At the r²SCAN level, Cs1 Hf1 Na1 O3 [I4mm] shows a total magnetic moment per atom of 0.00 μB per atom.
According to HSE, Ruddlesden-Popper Sr2HfO4 [I4/mmm] has an E_form of -3.23 eV atom⁻¹.
According to DD-r2SCANH with spin-orbit coupling, Mo1 S1 Se1 [P-6m2] has a difference between the lowest direct and fundamental band gaps (E_dir − Eg) in DD-r2SCANH of 0.24 eV.
At the r²SCAN level, Ca1 Mg2 Ni2 [I4/mmm] shows a ρ_calc of 3.62 g/cm³, an energy relative to the most stable decomposition products of 106 meV atom⁻¹, a cohesive energy of 3.00 eV atom⁻¹ and a DOS at EF of 0.46 per eV per atom.
According to r²SCAN, C3 Co2 N6 [R-3c] has an E_form of 0.16 eV atom⁻¹.
At the PBE0 level, H1 O3 Rb1 Te1 [P1] shows a theoretical minimum direct band gap of 5.73 eV and a ρ_calc of 3.72 g/cm³.
At the r2SCAN, from the optical spectrum level, Bi2 Te1 Th1 [Cmcm] shows a Drude plasma energy ħω_p of 3.05 eV.
At the GGA-PBEsol level, As2 Pd6 Si1 [P-62m] shows a logarithmic average phonon frequency ω_log of 10.5 meV, a clean-limit London penetration depth of 59 nm, a clean-limit coherence length of 821 nm and a λ⟨ω²⟩ of 100 meV².
At the G0W0 with spin-orbit coupling level, Bi1 Li1 O6 Ti2 [R3] shows a theoretical band gap of 3.95 eV.
At the PBEsol, quasi-harmonic to first order level, Hf4Zr4N [P3m1] shows an αL (directional mean, 300 K, PBEsol) of 6.3 10⁻⁶/K, a PBEsol mean coefficient of linear thermal expansion (CLTE) between 300 and 1000 K of 6.8 10⁻⁶/K and an average Grüneisen parameter at 300 K (PBEsol) of 1.14.
According to r²SCAN, Ca2HoTaO6 [P21/c] (remark: 4f moments left out) has a total magnetic moment per atom of 0.00 μB per atom.
According to r²SCAN, Cl2 F1 Sb1 [P-1] has an optical dielectric constant of 3.36.
According to r²SCAN, KCuBeCl4 [I-4] has an optical dielectric constant of 2.75, a frequency of the lowest-lying optical mode of 48 cm-1, a frequency of the highest optical mode at the Γ point (LO–TO splitting included) of 568 cm-1 and a Cu vibrational wavenumber (in phase with its own images) of 106 cm-1.
According to DD-RSH-CAM with spin-orbit coupling, Cs2NbO3F [Cm] has a theoretical band gap of 5.35 eV.
At the r2SCAN+rVV10 level, Sn3Se2S4 [P-3m1] shows an elastic bulk modulus of 34 GPa, a modulus of rigidity (G) of 21 GPa and an elastic modulus of 52 GPa.
At the the Bethe-Salpeter equation (on r2SCAN's bands) level, Cs2 O6 S3 [C2/c] (gap: G0W0) shows a Bethe-Salpeter binding energy Eb of the first singlet exciton of 2.710 eV, an energy of the first bright exciton relative to the lowest singlet exciton of 1606 meV, an energy spacing from the lowest singlet exciton (S1) to the first nondark one of 805 meV, a first bright exciton's total oscillator strength of 0.11 per nm³, a lowest bright exciton oscillator strength for optimally polarised light of 0.3 per nm³ and a singlet–triplet energy gap ΔEST of 575.5 meV.